| Crystal | Space group | System | Functional | Calculated smallest direct gap [eV] |
|---|---|---|---|---|
| monoclinic Al$_4$S$_3$Se$_3$ | P2/m | -1.5% uniaxial strain along [100] | HSE06@PBE | 1.305 |